Calculated properties

Calculations on the reaction O-H* + HfCp2Me2 → O-Hf(C5H5)2Me* + CH4 (HfCp2Me2 = bis(cyclopentadienyl)dimethylhafnium) at a full inhibitor layer of bis(dimethylamino)dimethylsilane (bound by SiMe2(NMe2)2 + H* → SiC4H12N* + C2H7N; 1.7 per nm²), less one molecule per cell, on amorphous HfO2 with 6.7 OH per nm² (1.19 nm² cell) with r2SCAN+rVV10 (remark: not checked against measurements; one patch of a glass that a learned potential made) yield a transition-state energy relative to the separated reactants of -0.11 eV, a reaction barrier from the adsorbed state of 1.06 eV, an increase in TS energy caused by the inhibitor, relative to the uninhibited surface, each at its best site of 0.33 eV, a ΔE_rxn (separated reactants → adsorbed products) of -2.38 eV and an overall energy change of reaction from isolated reactants to isolated products of -2.14 eV. Calculations on the reaction HfCl4 → HfCl3* + Cl* at a full inhibitor layer of (dimethylamino)trimethylsilane (bound by SiMe3(NMe2) → SiC5H14N* + ½ H2; 2.0 per nm²), less one molecule per cell, on clean tungsten (110) surface (1.48 nm² cell) with optB88-vdW//r2SCAN+rVV10 (remark: not checked against measurements) yield a transition-state energy relative to the separated reactants of -3.09 eV, a reaction barrier from the adsorbed state of 0.27 eV, an increase in TS energy caused by the inhibitor, relative to the uninhibited surface, each at its best site of -0.65 eV and a ΔE_rxn (separated reactants → adsorbed products) of -3.14 eV. With r2SCAN+rVV10, we obtain for the reaction O-H* + HfCl4 → O-HfCl3* + HCl at a full inhibitor layer of 1,3-dimethylimidazol-2-ylidene (bound by IMe + H* → C5H9N2*; 0.7 per nm²) on amorphous SiO2 with 4.1 OH per nm² (1.45 nm² cell) (remark: not checked against measurements; one patch of a glass that a learned potential made; the slab has a lower form) a transition-state energy relative to the separated reactants of -1.54 eV, a reaction barrier from the adsorbed state of 0.84 eV, an increase in TS energy caused by the inhibitor, relative to the uninhibited surface, each at its best site of -0.81 eV, a ΔE_rxn (separated reactants → adsorbed products) of -1.88 eV and an overall energy change of reaction from isolated reactants to isolated products of -1.49 eV. Calculations on the reaction Ru(tmm)(CO)3 → Ru(tmm)(CO)2* + CO (Ru(tmm)(CO)3 = tricarbonyl(trimethylenemethane)ruthenium) at a full inhibitor layer of dichlorodimethylsilane (bound by SiMe2Cl2 + H* → SiC2H6Cl* + HCl; 2.6 per nm²), less one molecule per cell, on amorphous Si3N4 surface with 4.3 NH2 nm⁻² and 4.3 NH nm⁻² (1.16 nm² cell) with rev-vdW-DF2//r2SCAN+rVV10 (remark: not checked against measurements; an unconfirmed saddle; its edge-sharing tetrahedra may be unusually reactive; one patch of a glass that a learned potential made; the slab has a lower form) yield a transition-state energy relative to the separated reactants of 1.35 eV, a reaction barrier from the adsorbed state of 1.88 eV and an increase in TS energy caused by the inhibitor, relative to the uninhibited surface, each at its best site of 0.37 eV. Calculations on the reaction [C6H6N]* + HfCl4 → Cl* + [C6H6N]HfCl3 at a full inhibitor layer of aniline (bound by aniline + OH* → C6H6N* + H2O; 4.3 per nm²) on non-crystalline InGaZnO4 with 6.9 surface OH groups per square nanometer (1.16 nm² cell) with r2SCAN+rVV10 (remark: not checked against measurements; one patch of a glass that a learned potential made; the slab has a lower form) yield a transition-state energy relative to the separated reactants of 0.62 eV, a reaction barrier from the adsorbed state of 1.18 eV, a ΔE_rxn (separated reactants → adsorbed products) of 0.29 eV and an overall energy change of reaction from isolated reactants to isolated products of 0.32 eV. With ωB97M-V//r2SCAN+rVV10, we obtain for the reaction O-H* + Hf(MeCp)2Me2 → O-Hf(MeCp)Me2* + MeCpH (Hf(MeCp)2Me2 = dimethylbis(methylcyclopentadienyl)hafnium) on non-crystalline Al2O3 with 7.2 surface OH groups per square nanometer (2.22 nm² cell) (remark: r2SCAN+rVV10 missed its lab check on barriers; one patch of a glass that a learned potential made; the slab has a lower form) a transition-state energy relative to the separated reactants of -0.11 eV. Calculations on the reaction RuO4 → RuO3* + O* at a full inhibitor layer of trichloro(propyl)silane (bound by Si(nPr)Cl3 → SiC3H7Cl* + 2 Cl*; 1.3 per nm²) on clean ruthenium (0001) surface (1.57 nm² cell) with rev-vdW-DF2//r2SCAN+rVV10 (remark: not checked against measurements; from a constrained structure, not a true saddle; its electronic state is in doubt) yield a transition-state energy relative to the separated reactants of -4.37 eV and an increase in TS energy caused by the inhibitor, relative to the uninhibited surface, each at its best site of 0.17 eV. With PBE0-D3(BJ) on r2SCAN+rVV10 geometries, we obtain for the reaction Si-N + H2 → Si-H + H-N of one molecule with one Si-N bond in Si28B24N54C8H10 model of amorphous SiBCN with 8 at.% hydrogen (at one 1.74 Å bond picked as typical, with the attacked Si bonded to 4 N, and the leaving N to 1 B and 2 Si at angles of 116° and 121° to the bond) (remark: barely checked against measurements; the glass is a bond-switching model; other bonds change too; this glass's gap and easiest reactions may be those of defects; probably about 0.2 eV too low, to judge by coupled cluster on molecules; the attacked bond doesn't fully break) a transition state energy E_TS (referenced to the free gas and pristine glass) of 2.06 eV and an E_a (from the molecule's lowest state next to the bond) of 1.79 eV. With r2SCAN on r2SCAN+rVV10 geometries, we obtain for the reaction Si-O + NH3 → Si-NH2 + H-O of one molecule with one Si-O bond in amorphous-phase Si4O5N2 (at one 1.67 Å bond picked for a low transition state and for a low product, with the attacked Si bonded to 3 O and 1 N, and the leaving O to 2 Si at an angle of 91° to the bond) (remark: barely checked against measurements; a learned potential made the glass; probably about 0.2 eV too low, to judge by coupled cluster on molecules; the highest of 2 saddles) a transition state energy E_TS (referenced to the free gas and pristine glass) of 0.61 eV. With PBE0-D3(BJ) on r2SCAN+rVV10 geometries, we obtain for the reaction Si-Si + HF → Si-F + H-Si of one molecule with one Si-Si bond in hydrogenated amorphous silicon carbide (SiC:H) with 42% H (modelled as Si40C44H60) (at one 2.47 Å bond picked for a low transition state, with the attacked Si bonded to 3 C and 1 Si, and the leaving Si to 3 C and 1 Si at angles of 101°, 110° and 119° to the bond) (remark: barely checked against measurements; the glass is a bond-switching model; other bonds change too; probably about 0.2 eV too low, to judge by coupled cluster on molecules) a transition state energy E_TS (referenced to the free gas and pristine glass) of 1.12 eV and an E_a (from the molecule's lowest state next to the bond) of 0.80 eV. With optB88-vdW//r2SCAN+rVV10, we obtain for the reaction MoO2Cl2 → MoO2Cl* + Cl* at a full inhibitor layer of thiophene (bound by thiophene → C4H3S* + ½ H2; 3.9 per nm²) on bare TiN(100) (1.78 nm² cell) (remark: not checked against measurements; an unconfirmed saddle; its electronic state is in doubt; other bonds change too) a transition-state energy relative to the separated reactants of -1.75 eV and an increase in TS energy caused by the inhibitor, relative to the uninhibited surface, each at its best site of 1.74 eV. Calculations on the reaction Si-OH + H2O → Si-OH + H2O of one molecule with one Si-OH bond in amorphous SiO2 with one OH group to six Si (modelled as Si36O75H6) (at one 1.61 Å bond picked for a low transition state, with the attacked Si bonded to 4 O, and the leaving O to 1 H and 1 Si at an angle of 120° to the bond) with rev-vdW-DF2 on r2SCAN+rVV10 geometries (remark: barely checked against measurements; the glass is a bond-switching model; probably about 0.2 eV too low, to judge by coupled cluster on molecules) yield a transition state energy E_TS (referenced to the free gas and pristine glass) of 0.62 eV and an E_a (from the molecule's lowest state next to the bond) of 1.45 eV. Calculations on the reaction Hf(NMe2)4 → C8H23HfN4* + H* (by C-H scission; Hf(NMe2)4 = tetrakis(dimethylamido)hafnium) at a full inhibitor layer of aniline (bound by aniline + OH* → C6H6N* + H2O; 3.8 per nm²), less one molecule per cell, on disordered RuO2 layer on Ru(0001), with 3.8 OH per nm² (a model of ruthenium's native oxide) (1.57 nm² cell) with rev-vdW-DF2//r2SCAN+rVV10 (remark: not checked against measurements; its electronic state is in doubt; one patch of a glass that a learned potential made) yield a transition-state energy relative to the separated reactants of -0.14 eV, a reaction barrier from the adsorbed state of 0.68 eV, an increase in TS energy caused by the inhibitor, relative to the uninhibited surface, each at its best site of 1.42 eV and a ΔE_rxn (separated reactants → adsorbed products) of -1.15 eV. Calculations on the reaction MoCp2H2 → MoH(C5H5)2* + H* (MoCp2H2 = bis(cyclopentadienyl)dihydridomolybdenum) at a full inhibitor layer of aniline (bound by aniline → C6H6N* + ½ H2; 2.6 per nm²) on bare Mo(110) (1.54 nm² cell) with optB88-vdW//r2SCAN+rVV10 (remark: not checked against measurements; a spectator ligand has slipped on or left its metal; from a constrained structure, not a true saddle; the inhibitors move aside, over an unknown barrier) yield a transition-state energy relative to the separated reactants of 2.44 eV, a reaction barrier from the adsorbed state of 3.29 eV and an increase in TS energy caused by the inhibitor, relative to the uninhibited surface, each at its best site of 5.19 eV. Calculations on the reaction B-O + HF → B-F + H-O of one molecule with one B-O bond in borophosphosilicate glass (BPSG) with 3 B and 2 P atoms per 14 Si atoms (Si28B6P4O75 cell) (at one 1.36 Å bond picked as typical, with the attacked B bonded to 3 O, and the leaving O to 1 B and 1 Si at an angle of 127° to the bond) with rev-vdW-DF2 on r2SCAN+rVV10 geometries (remark: barely checked against measurements; the glass is a bond-switching model; probably about 0.2 eV too low, to judge by coupled cluster on molecules; the attacked bond doesn't fully break) yield a transition state energy E_TS (referenced to the free gas and pristine glass) of 0.89 eV and an E_a (from the molecule's lowest state next to the bond) of 1.50 eV. Calculations on the reaction O-[C3H9Si]* + Hf(NMe2)4 → O-Hf(NMe2)3* + [C3H9Si]NMe2 (Hf(NMe2)4 = tetrakis(dimethylamido)hafnium) at a full inhibitor layer of (dimethylamino)trimethylsilane (bound by SiMe3(NMe2) + H* → SiC3H9* + C2H7N; 3.9 per nm²), less one molecule per cell, on amorphous Ta2O5 with 4.7 OH per nm² (1.27 nm² cell) with r2SCAN+rVV10 (remark: not checked against measurements; from a constrained structure, not a true saddle; one patch of a glass that a learned potential made; the slab has a lower form) yield a transition-state energy relative to the separated reactants of 1.20 eV and a reaction barrier from the adsorbed state of 1.79 eV. With rev-vdW-DF2//r2SCAN+rVV10, we obtain for the reaction [I]* + Hf(NMe2)4 → NMe2* + [I]Hf(NMe2)3 (Hf(NMe2)4 = tetrakis(dimethylamido)hafnium) at a full inhibitor layer of iodoethane (bound by EtI → C2H5* + I*; 2.7 per nm²), less one molecule per cell, on bare Cu(111) (1.48 nm² cell) (remark: not checked against measurements) a transition-state energy relative to the separated reactants of 0.33 eV, a reaction barrier from the adsorbed state of 1.24 eV, a ΔE_rxn (separated reactants → adsorbed products) of -0.08 eV and an overall energy change of reaction from isolated reactants to isolated products of 0.64 eV. Calculations on the reaction O-H* + Zr(NMe2)4 → O-Zr(NMe2)3* + HNMe2 (Zr(NMe2)4 = tetrakis(dimethylamido)zirconium) at a full inhibitor layer of bis(dimethylamino)dimethylsilane (bound by SiMe2(NMe2)2 + H* → SiC4H12N* + C2H7N; 2.3 per nm²), less one molecule per cell, on hydroxylated monoclinic ZrO2(-111), with 4.5 bridging OH per nm² (1.33 nm² cell) with HSE06-D3(BJ)//r2SCAN+rVV10 (remark: not checked against measurements) yield a transition-state energy relative to the separated reactants of -1.73 eV, a reaction barrier from the adsorbed state of 0.46 eV, an increase in TS energy caused by the inhibitor, relative to the uninhibited surface, each at its best site of 1.07 eV, a ΔE_rxn (separated reactants → adsorbed products) of -2.35 eV and an overall energy change of reaction from isolated reactants to isolated products of -2.83 eV. Calculations on the reaction Al-N + H2O → Al-OH + H-N of one molecule with one Al-N bond in amorphous Al3O3N (at one 1.87 Å bond picked for a low transition state, with the attacked Al bonded to 3 O and 1 N, and the leaving N to 4 Al at angles of 87°, 116° and 129° to the bond) with r2SCAN+rVV10 (remark: barely checked against measurements; a learned potential made the glass; other bonds change too; probably about 0.2 eV too low, to judge by coupled cluster on molecules; the search is unsure in glasses with a metal; the attacked bond doesn't fully break) yield a transition state energy E_TS (referenced to the free gas and pristine glass) of 0.29 eV.